crystal  space group  system  method  result
MgVO3  Cmcm  Zn substituting for V, 8.33% Zn  GGA-PBEsol  net spin moment of the cell 9 μB; largest spin moment on one atom 0.696 μB
SrPdIn  P$\bar{6}$2m  -  r²SCAN  volume 24.9 Å³ per atom
MAX-phase V$_2$CGe(11$\bar{2}$0) surface  -  slab thickness = 4.5 Å  GGA-PBEsol  surface energy 2.75 J/m²
Hf$_2$Cr$_3$Al  R$\bar{3}$m  -  GGA-PBEsol  density of states within about 0.4 eV of the Fermi level 1.086 states/eV per atom